Simulation summary

gaseous SbCl3(py) (name: trichloro(pyridine)antimony) was studied in ωB97X-D3(BJ), where its shortest Sb–Cl bond length (central atom to ligand) equals 2.334 Å, its maximum Sb–Cl distance (central atom to ligand) equals 2.371 Å, its antimony–nitrogen distance equals 2.638 Å, its minimum bond angle θ(Cl–Sb–Cl) equals 93 deg, its max. bond angle Cl-Sb-Cl equals 98 deg and its narrowest Cl–Sb–N angle equals 80 deg.